{"formula": "PbTiO3 crystallized in a perovskite lattice", "case": "(001)-oriented film under -2% biaxial strain, space group P4mm, pseudocubic setting with a ≤ b", "xc": "PBEsol on r2SCAN+rVV10 geometries", "remark": "not checked against measurements", "mean Z*_aa(Pb) [e]": 3.74, "mean lead dynamical effective charge along the b axis [e]": 3.74, "Born effective charge along c averaged over all Pb ions [e]": 3.47, "mean Z*_aa(Ti) [e]": 6.16, "mean titanium dynamical effective charge along the b axis [e]": 6.16, "Born effective charge along c averaged over all Ti ions [e]": 5.31}